cubic YScF6 (Fm-3m); DD-r2SCANH; calculated lowest direct bandgap 13.36 eV
AlSeCl7 (P1), at 4 GPa; r2SCAN0; calculated lowest direct bandgap 5.015 eV